HfZrO₄ [Pc], W_Hf–V_O center, polar orthorhombic phase, Hf and Zr in alternate (001) planes, charge -1, spin 1/2, on the O site with 1 Hf and 2 Zr at a mean 2.11 Å, about C1 symmetry, nucleus: W with 5 O at 2.02 to 2.28 Å and 1 Zr at 2.81 Å, part of the defect and with the most spin by PBEsol on HSE06 geometries (remark: transition-metal guests' couplings missed their lab check; this charge is never the stable one; the ground state is unsure; much of the isotropic part may be the PAW potential's error; the PAW potential made test molecules' isotropic parts too large; the orbital term is left out, and may be large; the isotropic part lacks core polarization) → isotropic ¹⁸³W hyperfine coupling a -70.9 MHz